r²SCAN gives CaIr3B (Pm-3m) (remark: doubtful; without LO-TO splitting) a maximum zone-center phonon frequency (no LO-TO splitting) of 584 cm-1.
HSE06 predicts that Ti2Sn (P63/mmc) (+3% biaxial strain in the (0001) plane, other dimensions held) (remark: without LO-TO splitting) has a maximum zone-center phonon frequency (no LO-TO splitting) of 291 cm-1.